First-principles data

Task: estimate the HSE06 hybrid DFT result for RuPrBa₂O₆ (space group #225) (remark: 4f levels left out).
Answer: computed energy gap 2.3 eV

Task: estimate the r2SCAN meta-GGA result for Y3Al5 (space group Pnma).
Answer: computed energy gap 0.0 eV

Q: What does HSE06 hybrid DFT give for Cu₃AgLi₄F₁₂ (space group #204)?
A: The computed energy gap is 0.0 eV.

Task: estimate the HSE06 hybrid DFT result for BiAg₂GeSe₄ (space group #31).
Answer: computed energy gap 0.0 eV

Task: estimate the r2SCAN meta-GGA result for Au₄Th (space group #12).
Answer: computed energy gap 0.0 eV

Task: estimate the HSE06 hybrid DFT result for C₁₀H₈N₂O₆V₂Zn (space group #2).
Answer: computed energy gap 3.5 eV

Task: estimate the HSE06 hybrid DFT result for ZrCu₂TeSeS (space group #12).
Answer: computed energy gap 0.8 eV

Q: What does r2SCAN meta-GGA give for GaNi₆Zr (space group #123)?
A: The computed energy gap is 0.0 eV.

Q: What does r2SCAN meta-GGA give for Ta₆MnC₃S₆ (space group #12)?
A: The computed energy gap is 0.0 eV.

Task: estimate the r2SCAN+rVV10 result for Ta2OCl8 (space group C2/m).
Answer: computed energy gap 3.2 eV

Q: What does r2SCAN meta-GGA give for ZnIr₂Rh₃ (space group #123)?
A: The computed energy gap is 0.0 eV.

Task: estimate the r2SCAN+rVV10 result for MgK₄Br₆ (space group #167).
Answer: computed energy gap 4.8 eV

Task: estimate the HSE06 hybrid DFT result for RhBa₂N₂ (space group #139).
Answer: computed energy gap 0.4 eV

Q: What does HSE06 hybrid DFT give for NiNa₄I₆F (space group #8)?
A: The computed energy gap is 1.0 eV.

Task: estimate the HSE06 hybrid DFT result for PuMnMg₂O₆ (space group #146).
Answer: computed energy gap 2.5 eV

Q: What does r2SCAN meta-GGA give for GaFe₂Sc₈ (space group #12)?
A: The computed energy gap is 0.0 eV.

Q: What does r2SCAN meta-GGA give for Ir5AuZn6 (space group Immm)?
A: The computed energy gap is 0.0 eV.

Q: What does HSE06 hybrid DFT give for C₁₁H₁₁BrN₂O₂ (space group #4)?
A: The computed energy gap is 2.4 eV.

Q: What does r2SCAN meta-GGA give for HfAuAl (space group P-62m)?
A: The computed energy gap is 0.0 eV.

Task: estimate the HSE06 hybrid DFT result for EuSb₂O₆ (space group #162).
Answer: computed energy gap 0.2 eV

Task: estimate the HSE06 hybrid DFT result for ZrCe₃K₃S₈ (space group #166).
Answer: computed energy gap 2.6 eV

Q: What does HSE06 hybrid DFT give for Nb₃Te₅ (space group #1)?
A: The computed energy gap is 0.0 eV.

Task: estimate the r2SCAN+rVV10 result for LaTl₅Cl₈ (space group #82).
Answer: computed energy gap 3.7 eV

Q: What does r2SCAN meta-GGA give for Ga₃Au₂PtMg₃ (space group #189)?
A: The computed energy gap is 0.0 eV.